First-principles data

Crystal  Space group  Method  Result
sodium silver uranium sulfide Na2AgUS4  P2/m, monoclinic  r2SCAN  calculated least direct gap 0.36 eV; calculated band gap with spin-orbit coupling 0.18 eV
cesium cadmium tin chloride Cs2CdSnCl6  Fm-3m, cubic  HSE06  calculated least direct gap 3.41 eV; calculated band gap with spin-orbit coupling 2.57 eV; calculated least direct gap with spin-orbit coupling 3.39 eV